compound, space group, system, theory, remark, result
ZnGeP2, P-4m2, "neutral Zn vacancy, 32-atom cell", DFT (r2SCAN), "doubtful: the moment doesn't fit the electron count, so bands are partly filled on this k-mesh", total magnetic moment per cell 0.883 Bohr magnetons; largest local spin magnetic moment μ_spin 0.091 Bohr magnetons
Cd2Zn3S5, Cm, "neutral vacant Zn site (Va(Zn)) (site 1 of 3), 30-atom supercell", PBEsol+D3(BJ), "doubtful: the moment doesn't fit the electron count, so bands are partly filled on this k-mesh", total magnetic moment per cell 1.556 Bohr magnetons; largest local spin magnetic moment μ_spin 0.347 Bohr magnetons
B3PSb2, P3m1, "neutral P vacancy, under +1% of biaxial strain in the (0001) plane ({111} on the underlying cubic axes), 54-atom cell", DFT (r2SCAN), -, total magnetic moment per cell 1 Bohr magnetons; largest local spin magnetic moment μ_spin 0.235 Bohr magnetons
Cd3ZnS4, P-43m, "neutral vacant Cd site (Va(Cd)), 32-atom supercell", PBE+D3(BJ), "doubtful: the moment doesn't fit the electron count, so bands are partly filled on this k-mesh", total magnetic moment per cell 0.880 Bohr magnetons; largest local spin magnetic moment μ_spin 0.162 Bohr magnetons
Ga4Al2N3P3, P3m1, "neutral vacant N site (Va(N)) (site 1 of 3), 36-atom supercell", DFT (PBEsol), "doubtful: the moment doesn't fit the electron count, so bands are partly filled on this k-mesh", total magnetic moment per cell 0.657 Bohr magnetons; largest local spin magnetic moment μ_spin 0.049 Bohr magnetons
titania, Pnma, "substitutional N on the O site (N(O)) (2-fold site), with 12.5% nitrogen", DFT (PBE), -, total magnetic moment per cell 1 Bohr magnetons; largest local spin magnetic moment μ_spin 0.276 Bohr magnetons
Mg4AlNbO8, I-4, "neutral vacant Mg site (Va(Mg)), 28-atom supercell", DFT (PBEsol), -, total magnetic moment per cell 2 Bohr magnetons; largest local spin magnetic moment μ_spin 0.418 Bohr magnetons
Cd5STe4, Cm, "Al substituting for Cd (site 4 of 5), 1 in 15", PBE+D3(BJ), doubtful, total magnetic moment per cell 0.361 Bohr magnetons; largest local spin magnetic moment μ_spin 0.015 Bohr magnetons
cubic BZO, Pm-3m, "neutral vacant Ba site (Va(Ba)), 40-atom supercell", DFT (PBE), "doubtful: the moment doesn't fit the electron count, so bands are partly filled on this k-mesh", total magnetic moment per cell 0.667 Bohr magnetons; largest local spin magnetic moment μ_spin 0.033 Bohr magnetons
Mg2ZnO3, I4/mmm, "substitutional Li on the Mg site (Li(Mg)), biaxial ε∥ = +1.6% on (001), 25% Li", DFT (PBEsol), doubtful, total magnetic moment per cell 0.428 Bohr magnetons; largest local spin magnetic moment μ_spin 0.097 Bohr magnetons
In3GaTe2Se2, P3m1, "substitutional Sb on the Se site (Sb(Se)) (next to 3 Ga), substitution level 1/8", PBE+D3(BJ), "doubtful: the moment doesn't fit the electron count, so bands are partly filled on this k-mesh", total magnetic moment per cell 0.554 Bohr magnetons; largest local spin magnetic moment μ_spin 0.049 Bohr magnetons
NaCl-type strontium selenide, -, "substitutional As on the Se site (As(Se)), substitution level 1/16", DFT (PBE), -, total magnetic moment per cell 0.998 Bohr magnetons; largest local spin magnetic moment μ_spin 0.277 Bohr magnetons
w-boron nitride, -, "substitutional S on the N site (S(N)), substitution level 1/36", r2SCAN+rVV10, "doubtful: the moment doesn't fit the electron count, so bands are partly filled on this k-mesh", total magnetic moment per cell 0.778 Bohr magnetons; largest local spin magnetic moment μ_spin 0.038 Bohr magnetons
diamond cubic silicon, Fd-3m, "substitutional N atom (N(Si)), substitution level 1/54", AM05, doubtful, total magnetic moment per cell 0.230 Bohr magnetons; largest local spin magnetic moment μ_spin 0.022 Bohr magnetons
carbon, -, "substitutional B atom (B(C)) in a sheet, with 3.12% boron", DFT (LDA), "doubtful: the k-mesh, or the interpolation on it, may be too coarse", total magnetic moment per cell 0.479 Bohr magnetons; largest local spin magnetic moment μ_spin 0.012 Bohr magnetons
In2GaN3, P3m1, "neutral vacant Ga site (Va(Ga)) (site 1 of 2), 36-atom supercell", hybrid DFT (HSE06), -, total magnetic moment per cell 2.994 Bohr magnetons; largest local spin magnetic moment μ_spin 0.530 Bohr magnetons
Cs2LiIrC6N6, Fm-3m, "neutral N-on-C antisite defect (N(C)), 32-atom supercell", hybrid DFT (HSE06), -, total magnetic moment per cell 1 Bohr magnetons; largest local spin magnetic moment μ_spin 0.339 Bohr magnetons
HfSiC2, P3m1, "neutral vacant C site (Va(C)) (site 2 of 6), 36-atom supercell", DFT (PBE), "doubtful: the moment doesn't fit the electron count, so bands are partly filled on this k-mesh", total magnetic moment per cell 0.875 Bohr magnetons; largest local spin magnetic moment μ_spin 0.056 Bohr magnetons
Zn4SO3, P-43m, "neutral Zn vacancy, 32-atom cell", DFT (PBE), "doubtful: the moment doesn't fit the electron count, so bands are partly filled on this k-mesh", total magnetic moment per cell 1.73 Bohr magnetons; largest local spin magnetic moment μ_spin 0.149 Bohr magnetons
Sb4SSe2Te3, -, "substitutional As on the Se site (As(Se)) (6-fold site) in a sheet, substitution level 1/4", hybrid DFT (HSE06), doubtful, total magnetic moment per cell 0.500 Bohr magnetons; largest local spin magnetic moment μ_spin 0.074 Bohr magnetons
Ga4NP3, P-4m2, "neutral P interstitial (P(i)), 32-atom supercell", DFT (PBE), -, total magnetic moment per cell 1 Bohr magnetons; largest local spin magnetic moment μ_spin 0.099 Bohr magnetons
LuNaSSe, I41md, "neutral Na-on-Lu antisite, 32-atom cell", revTPSS, "doubtful: the moment doesn't fit the electron count, so bands are partly filled on this k-mesh", total magnetic moment per cell 0.891 Bohr magnetons; largest local spin magnetic moment μ_spin 0.096 Bohr magnetons
STO, Cm, "substitutional vanadium on the Ti site, biaxial ε∥ = +0.75% on (11-20), 25% V", PBE+U, -, total magnetic moment per cell 1 Bohr magnetons; largest local spin magnetic moment μ_spin 0.962 Bohr magnetons
Sn3GeO8, Immm, "neutral Sn vacancy (site 2 of 2), 24-atom cell", DFT (PBEsol), -, total magnetic moment per cell 3.994 Bohr magnetons; largest local spin magnetic moment μ_spin 0.517 Bohr magnetons
AgNO3, R3c, "Cd substituting for Ag, 25% Cd", DFT (LDA), doubtful, total magnetic moment per cell 0.185 Bohr magnetons; largest local spin magnetic moment μ_spin 0.043 Bohr magnetons
HfSi3O8, P2/m, "substitutional N on the O site (N(O)) (site 2 of 4), with 6.25% nitrogen", DFT (PBE), -, total magnetic moment per cell 0.979 Bohr magnetons
Mo4S5Se3, P3m1, "neutral S-on-Mo antisite defect (S(Mo)) (site 4 of 4), 36-atom supercell", PBE+D3(BJ), doubtful, total magnetic moment per cell 0.138 Bohr magnetons; largest local spin magnetic moment μ_spin 0.025 Bohr magnetons
BaTiO3, Amm2, "neutral Ba vacancy, 30-atom cell", DFT (PBEsol), "doubtful: the moment doesn't fit the electron count, so bands are partly filled on this k-mesh", total magnetic moment per cell 1.331 Bohr magnetons; largest local spin magnetic moment μ_spin 0.120 Bohr magnetons
elpasolite cesium silver indium chloride, -, "substitutional Zn on the In site (Zn(In)), substitution level 1/4", DFT (PBEsol), doubtful, total magnetic moment per cell 0.452 Bohr magnetons; largest local spin magnetic moment μ_spin 0.079 Bohr magnetons
zinc-blende CdTe, F-43m, "neutral Cd-on-Te antisite, 32-atom cell", hybrid DFT (HSE06), doubtful, total magnetic moment per cell 2 Bohr magnetons
GeSi2N4, Pm, "In substituting for Si (site 4 of 4), 1 in 8", DFT (PBE), "doubtful: the moment doesn't fit the electron count, so bands are partly filled on this k-mesh", total magnetic moment per cell 0.870 Bohr magnetons; largest local spin magnetic moment μ_spin 0.141 Bohr magnetons
Sc2SeTe2, -, "neutral vacant Te site (Va(Te)) in a sheet, 35-atom supercell", WC, doubtful, total magnetic moment per cell 0.496 Bohr magnetons; largest local spin magnetic moment μ_spin 0.071 Bohr magnetons